DFT results

Within r²SCAN, HfRhSn (F4̄3m, No. 216) is found to have a density of states at the Fermi level of 1.19 per eV per atom. Within r²SCAN, Nb2Co3Pt4 (C2/m) is found to have a magnetic moment per atom of 0.61 μB per atom. CuIn₅Y₃ (P6̄2m, No. 189) was studied in r²SCAN, where its mean Bader basin volume V_Bader of Y equals 17.8 Å^3, its mean Bader basin volume V_Bader of Cu equals 19.4 Å^3 and its mean Bader basin volume V_Bader of In equals 28.5 Å^3. BeCsH₄K (Cmcm, No. 63) was studied in HSE, where its computed Eg^dir equals 4.95 eV and its computed band gap including spin-orbit coupling equals 4.95 eV.